| Formula | Symmetry | Method | Result |
|---|---|---|---|
| AlTlPAs | P3m1 | GGA-PBEsol | softest optical mode frequency at q = 0 (negative if unstable) 49.42 cm^-1 |
| ordered InGa0.5Al0.5O3 | #187 | LDA | formation energy -2.27 eV atom⁻¹ |